DFT results

Compound  Space group  Method  Shear modulus [GPa]  E [GPa]
MgMo2O7 (magnesium dimolybdate)  P2_1/c  r2SCAN+U  18  45
Li2Cu  Fmmm  r²SCAN  13  33
Mg7Mn3V3O13  R3  r²SCAN  106  263
KNaTaWO6  R-3m  r²SCAN  127  319
YMg9  P-6m2  r²SCAN  18  47
MgHf2N3  C2/m  r²SCAN  170  410
AgMnO4 (silver permanganate)  I4_1/a  r²SCAN  13  36
Sc2NbVIr4Sb4  I-4  r²SCAN  71  186
LiCuSi  P6_3/mmc  r²SCAN  45  114
Ca2AlVO6  P2_1/c  r2SCAN+U  116  292
Ca2Th4P5  P-3m1  GGA-PBEsol  28  73
BaZnO2  Pbca  r2SCAN+rVV10  28  75
Rb2AgAu2  Immm  r2SCAN+rVV10  17  43
MgZr4N6  P-1  r²SCAN  114  284
AlSiCN  Pmn2_1  r2SCAN+rVV10  160  386
CaCu3Co4O12  Im-3  r²SCAN  112  289